Formula & Symmetry & System & Theory & Remark & Result \\
\hline
otherwise adsorbate-free Si$_{0.5}$Ge$_{0.5}$(001) 2×1 surface, epitaxially strained to Si (−2.0%) & - & reaction SiCl2* → SiCl* + Cl* (decomposition of an adsorbed fragment; the group's Cl moves to a surface Si atom that is two bonds from its site) bridging the two atoms of one dimer (Si and Si), periodic surface cell, 2.36 nm² & HSE06-D3(BJ)//r2SCAN+rVV10 & r2SCAN+rVV10 missed its lab check on barriers; one random arrangement of the alloy & activation barrier 0.61 eV; ΔE‡_rev 0.56 eV \\
clean AlN(10$\bar{1}$0) & - & surface Al atom (bonded to 3 N, and to O of the adsorbate; 0.1 Å below the adsorbate-free surface's top heavy atom) beside intact adsorbed acetylacetone (enol), θ = 1.08 nm⁻² & HSE06 ΔSCF on r2SCAN+rVV10 geometries & its lab check passed, but had no case like this; at best metastable, as a reacted form is lower & Al 2p3/2 binding energy shift relative to the substrate peak 0.58 eV \\
diffusion of the Sc vacancy along the coincidence interface of Al3Sc(111) with Ru(0001) & - & near-coincidence match 3:13, rotated through 16.1°, Ru layer strained in plane by 2.7% and 2.7% & RPBE & the same calculation in r2SCAN missed its lab check; an idealized interface & migration energy along [10$\bar{1}$] 1.89 eV; migration energy along [$\bar{1}$2$\bar{1}$] 1.89 eV; lowest-direction migration energy relative to bulk -1.34 eV; migration barrier in the easiest direction minus the bulk's, plus the segregation energy -2.08 eV \\
β-silicon nitride & P6$_{3}$/m, #176 & defect pair of a C substitutional on N and a C substitutional on N, charge -1, spin 1/2, on the N site with 3 Si at a mean 1.73 Å and the N site with 3 Si at a mean 1.73 Å, about C3h symmetry, nucleus: N with 3 Si at 1.74 Å, 3.0 Å from the atom with the most spin, mean of 2 alike & DFT-HSE06 & this charge is never the stable one & smallest-magnitude principal value of the ¹⁴N hyperfine tensor 2.02 MHz; principal component of A(¹⁴N) with the second-largest magnitude 2.02 MHz; principal ¹⁴N hyperfine coupling constant of largest magnitude 6.20 MHz; core contribution to A$_{iso}$(¹⁴N) -1.27 MHz \\
cubic AlIr & Pm$\bar{3}$m, #221 & Fe substituting for Al at the (110) antiphase boundary, fault vector 1/2[1$\bar{1}$1], slid laterally off the ideal configuration & DFT-r2SCAN & - & μ(Fe) at the nearest site to the fault plane 3.31 μ_B; magnetic moment of Fe far from the fault 3.27 μ_B \\
clean Si(001)-(2×1) surface & - & reaction N (adatom) + Si (top layer) → N (top layer) + Si (adatom) (an adatom's exchange into the top layer), periodic surface cell, 2.36 nm² & transition-state theory on RPBE//r2SCAN+rVV10 & not checked against measurements; a bare dimer is flat rather than buckled in some state; its electronic state is in doubt & log10(k/s⁻¹) at 400 °C 6.3; log10(k/s⁻¹) at 600 °C 7.9; log10(k/s⁻¹) at 800 °C 8.8; log10(k/s⁻¹) at 1000 °C 9.5 \\
diamond (carbon) & - & Al at a substitutional site, charge +1, spin 1, about C3v symmetry, nucleus: C with 4 C at 1.54 to 1.56 Å, 2.53 Å from the atom with the most spin, mean of 3 alike & r2SCAN on HSE06 geometries & probably depends on the cell's size & Voronoi atomic spin population ρ 0.009 electrons \\
slab model of the orthorhombic Pca21 ZrO$_{2}$ (101) surface (free-standing, 8 cation layers) & - & 1×2 slab, polar c axis, OH⁻ and H⁺ adsorbed on the positive and negative faces respectively, 3 of each per 74 Å² cell & PBEsol on r2SCAN+rVV10 geometries & not checked against measurements & E(parent bulk) − E(monoclinic P21/c bulk) 52.3 meV per cation \\